Simulation summary

When Sc$_2$In$_2$AlN$_5$ (No. 160) (-0.75% uniaxial strain along [0001]) is calculated with PBEsol, the mean ε$_{trans}$ is 0.150 %. When AlB2-type niobium diboride (+1% uniaxial strain along [1-100]) is calculated with r2SCAN, the mean ε$_{trans}$ is -0.223 %. We ran r2SCAN on WMo2C3 (P-6m2) (-2% uniaxial strain along [1-100]) and found that its mean ε$_{trans}$ is 0.436 %. When YCr$_6$Ge$_6$ (No. 191) (+1% uniaxial strain along [0001]) is calculated with PBEsol, the mean ε$_{trans}$ is -0.206 %. We ran r2SCAN on HfTiZr$_2$O$_8$ (No. 121) (+1.5% uniaxial strain along [001]) and found that its mean ε$_{trans}$ is -0.250 %. We ran PBE on Zr$_2$NbN$_3$ (No. 139) (+1.5% uniaxial strain along [001]) and found that its mean ε$_{trans}$ is -0.231 %. When WMo3Se6Te2 (P3m1) (-2% uniaxial strain along [1-100]) is calculated with rev-vdW-DF2, the mean ε$_{trans}$ is 0.416 %. We ran PBE+D3(BJ) on ordered GaSe$_{0.5}$S$_{0.5}$ (No. 186) (+2% uniaxial strain along [1-100]) and found that its mean ε$_{trans}$ is -0.432 %. When Ti7Nb2 (P-6m2) (+1.6% uniaxial strain along [0001]) is calculated with PBE, the mean ε$_{trans}$ is -0.374 %. When PbSi7C8 (P3m1) (-0.75% uniaxial strain along [0001]) is calculated with LDA, the mean ε$_{trans}$ is 0.091 %. We ran PBE on MgZnO2 (P3m1) (-1% uniaxial strain along [0001]) and found that its mean ε$_{trans}$ is 0.310 %. We ran PBEsol on Li$_4$CuAsF$_3$ (No. 191) (+0.75% uniaxial strain along [0001]) (remark: doubtful) and found that its mean ε$_{trans}$ is -0.204 %. We ran PBE on β-PbO2 (P42/mnm) (-0.8% uniaxial strain along [110]) and found that its mean ε$_{trans}$ is 0.100 %. When MgNi$_4$S$_6$ (No. 148) (-1.5% uniaxial strain along [0001]) is calculated with r2SCAN, the mean ε$_{trans}$ is 0.493 %. We ran PBEsol on YAgTe$_2$ (No. 113) (-1% uniaxial strain along [110]) and found that its mean ε$_{trans}$ is 0.274 %. When WMo$_2$ (No. 164) (+1.5% uniaxial strain along [0001]) is calculated with PBEsol, the mean ε$_{trans}$ is -0.452 %. When Fe3TlTe3 (P63/m) (+0.8% uniaxial strain along [0001]) is calculated with PBE, the mean ε$_{trans}$ is -0.205 %. When MgCu$_2$SnTe$_4$ (No. 82) (-1% uniaxial strain along [001]) is calculated with PBEsol, the mean ε$_{trans}$ is 0.395 %. We ran PBEsol on In$_2$AlN$_3$ (No. 164) (+2.4% uniaxial strain along [11-20]) and found that its mean ε$_{trans}$ is -0.596 %. We ran r2SCAN on molybdenum diboride (No. 194) (+0.75% uniaxial strain along [1-100]) and found that its mean ε$_{trans}$ is -0.134 %. When niobium phosphide (No. 109) (-2% uniaxial strain along [110]) is calculated with PBEsol, the mean ε$_{trans}$ is 0.515 %. We ran PBEsol on NbZrSi2O8 (I-4m2) (+3.6% uniaxial strain along [001]) and found that its mean ε$_{trans}$ is -1.171 %. When BaZrS2 (R-3m) (+0.75% uniaxial strain along [1-100]) is calculated with PBE, the mean ε$_{trans}$ is -0.249 %. When TiMoS$_2$Se$_2$ (No. 156) (+1.5% uniaxial strain along [11-20]) is calculated with PBE+D3(BJ), the mean ε$_{trans}$ is -0.329 %.